{"compound": "SrZnSi", "space_group": "P63/mmc", "system": "on the lattice of BaZnSi", "method": "r2SCAN", "c-axis resistivity–mean free path product [10⁻¹⁶ Ω m²]": 108.2}
{"compound": "Fe4Pt5 intermetallic", "space_group": "I4/mmm", "method": "r2SCAN+SOC", "density of electronic states g(E) within roughly 0.2 eV on either side of the Fermi level [states/eV per atom]": 0.840, "largest on-site spin moment [μB]": 3.276, "maximum absolute local orbital moment [μB]": 0.074}
{"compound": "Rb2NaZnF6 (rubidium sodium zinc fluoride)", "space_group": "I4/mmm", "system": "at the lattice parameters of K2NaZnF6", "method": "PBEsol", "minimum optical phonon frequency ω_min at the Γ point (imaginary modes negative) [1/cm]": 87.71}
{"compound": "RbScS2O8", "space_group": "P-3m1", "method": "PBEsol", "average volume per atom [A^3/atom]": 16}
{"compound": "Mg3Zn2 intermetallic", "space_group": "P-3m1", "method": "mBEEF", "average volume per atom [A^3/atom]": 20}
{"compound": "Sr2ZnNAs", "space_group": "P21/m", "method": "PBEsol", "mh* (harmonic average over directions) [m₀]": 0.192, "G_VRH [GPa]": 34.56, "isotropic Young's modulus in the Voigt–Reuss–Hill (VRH) scheme [GPa]": 86.05, "polycrystalline Poisson's ratio ν (Hill average)": 0.245, "longitudinal wave velocity of the polycrystalline aggregate [km s⁻¹]": 4.535}
{"compound": "B19 MoRh", "method": "PBEsol+DMFT", "largest screened d-shell local moment in the paramagnetic phase [μB]": 0.114, "max. instantaneous d moment [μB]": 1.781, "quasiparticle mass enhancement factor m*/mb": 1.129}
{"compound": "LiSrP (lithium strontium phosphide)", "space_group": "P4/nmm", "method": "PBEsol", "formation energy per atom [eV atom⁻¹]": -1.0}
{"compound": "Cd5OSe4", "space_group": "I-4m2", "method": "LDA", "electron band mass [m₀]": 0.04}
{"compound": "Ti2W3C2N3", "space_group": "P-6m2", "method": "HSE06", "calculated band gap [eV]": 0.0}
{"compound": "Li2SnGeS4", "space_group": "I-42m", "method": "HSE06", "average volume per atom [A^3/atom]": 20}
{"compound": "SnV2O6 (tin vanadium oxide)", "space_group": "C2/c", "method": "PBEsol", "mh* (harmonic average over directions) [m₀]": 0.372, "G_VRH [GPa]": 36.26, "isotropic Young's modulus in the Voigt–Reuss–Hill (VRH) scheme [GPa]": 97.47, "polycrystalline Poisson's ratio ν (Hill average)": 0.344, "longitudinal wave velocity of the polycrystalline aggregate [km s⁻¹]": 5.404}
{"compound": "PbMgCd2TeSSe2", "space_group": "P1", "method": "PET-OMat-S (machine-learned potential)", "transverse wave speed cT in a polycrystalline solid [km s⁻¹]": 1.340, "Debye temperature derived from elastic moduli [K]": 142.5}
{"compound": "ScTa5 intermetallic", "space_group": "Cmmm", "method": "WC", "density of electronic states g(E) within roughly 0.2 eV on either side of the Fermi level [states/eV per atom]": 1.483}
{"compound": "BeCd3SeTe3", "space_group": "R3m", "method": "r2SCAN", "average volume per atom [A^3/atom]": 31}
{"compound": "In3GaAlSb5 (indium gallium aluminum antimonide)", "space_group": "R3m", "method": "PBEsol", "B0 [GPa]": 46}